La3Ag3In in P-1
functional: DFT-PBEsol
remark: doubtful: it relaxed to a cell whose proportions differ from the given one's by over 8%; without LO-TO splitting
highest Γ-point phonon frequency: 175 cm-1

La2Pt4Al3Si in P-4m2, Ni_Pt (site 1 of 3), substituted fraction x = 1/16
functional: DFT-r2SCAN
energy of substitution: 1.53 eV

Sc5Fe in C2/m, (100) face, 5.1 Å thick film
functional: PET-OMat-S (machine-learned potential)
surface energy γ: 0.82 J/m^2

InAl2BP4 in Amm2, Ge_B, substituted fraction x = 1/4
functional: DFT (LDA)
remark: doubtful: it includes the strain energy of another functional's geometry
energy of substitution: -0.86 eV